DFT results

We ran DFT-PBEsol on CuNaPRb [P21/m] and found that its atomic volume is 25 Å^3/atom.
We ran r2SCAN+D3(BJ) on TaMo2Se3S3 [Cm] and found that its atomic volume is 20 Å^3/atom.
We ran PET-MAD-S 1.6 (machine-learned potential) on AlTi5 [Cmmm] and found that its atomic volume is 17 Å^3/atom.
We ran SevenNet-l3i5 (machine-learned potential) on In2Al2N3P [P3m1] and found that its atomic volume is 15 Å^3/atom.